Calculated properties

Compound	System	Functional	Remark	Result
otherwise uncovered (2×1) Si(001) with SB steps in the rebonded configuration	reaction H* + H* → H2(g) (recombinative desorption) at the two atoms of the upper terrace's last dimer (Si-H and Si-H), 4.73 nm² surface cell	r²SCAN+rVV10	the steps were kept buckled, though a level form with spins is lower in some methods	H-H distance at the transition state (a bond that the reaction forms) 0.95 Å; Si-H distance at the transition state (a bond that the reaction breaks, shorter of two) 1.69 Å; Si-H distance at the transition state (a bond that the reaction breaks, longer of two) 2.09 Å; lower bound on the transition state's imaginary frequency 761 cm-1
Si(001)-(2×1) with first-layer atoms of Ge and all other surface sites capped by H	reaction SnH2* → Sn* + H2(g) (elimination from an adsorbed fragment; the group's H leaves with one of its own H atoms) bridging neighbouring atoms of two dimers in one row (Ge and Ge), 2.36 nm² surface cell	r²SCAN+rVV10	-	H-H distance at the transition state (a bond that the reaction forms) 1.39 Å; Sn-H distance at the transition state (a bond that the reaction breaks, shorter of two) 1.78 Å; Sn-H distance at the transition state (a bond that the reaction breaks, longer of two) 1.92 Å; lower bound on the transition state's imaginary frequency 1223 cm-1